Simulation summary

AsBa in P-62m, using the BaSb cell parameters; AK13; calculated band gap: 1.69 eV
Nb5W3 in P4/mmm; r²SCAN; resistivity from phonons at 300 K (in the basal plane): 8.904 μΩ cm; resistivity from phonons at 300 K (along c): 14.73 μΩ cm; electron-phonon coupling constant λ: 0.635; electrons' mean free path at 300 K: 7.521 nm
BaMgPH in P63mc, -3% biaxial strain in the (0001) plane; r²SCAN; lowest optical phonon at the zone centre (negative if imaginary): 68.11 cm⁻¹; mean electronic relative permittivity: 6.170; long-wavelength refractive index (mean over directions): 2.484
HfCuGa in Immm; HSE06; density of states within about 0.2 eV of the Fermi level: 0.421 states/eV per atom
TaNbSi4 in Cm; HSE06; calculated band gap: 0.00 eV
BaPdSiZn2 in I4mm; HSE06; lowest optical phonon at the zone centre (negative if imaginary): 83.33 cm⁻¹
HfP2 in P6/mmm; PBEsol (remark: doubtful: the cell is unstable against strain in DFT); elastic constant C11: 128.7 GPa; elastic constant C12: 174.3 GPa; elastic constant C13: 99.35 GPa; elastic constant C33: 186.9 GPa; elastic constant C44: 11.46 GPa
AgCuGeSSe3Sr in P1; r2SCAN+D3(BJ); calculated smallest direct gap: 0.862 eV
CaSe3Sr2 in P-3m1; PET-OMAD-S (machine-learned potential) (remark: without LO-TO splitting); highest zone-center phonon: 227 cm⁻¹
AuCsTe2Zn in Cmme; PBEsol (remark: without LO-TO splitting); highest zone-center phonon: 194 cm⁻¹
RhF3 in R-3c; r2SCAN+D3(BJ)-ATM; formation energy: -1.81 eV per atom; vs measured: formation enthalpy = -143.6 kcal/mol (298 K)
Ca2O7SY4 in R3m; WC (remark: doubtful: it includes the strain energy of another functional's geometry); formation energy: -3.24 eV per atom
Mg2ZnCdTe4 in Pm, -2.4% biaxial strain in the (001) plane; PBEsol (remark: without LO-TO splitting); highest zone-center phonon: 273 cm⁻¹
Au4Cu in I4/mmm; PBEsol; volume: 15.9 Å³ per atom
BiGe2Mg2P3 in C2; HLE16; electron effective mass: 0.15 electron masses
SnSi3 in Imm2, -0.8% uniaxial strain along [001]; optB88-vdW; calculated smallest direct gap: 0.440 eV